r2SCAN-L run on TiAg8 (I4/mmm) finished: volume = 17.7 Å³/atom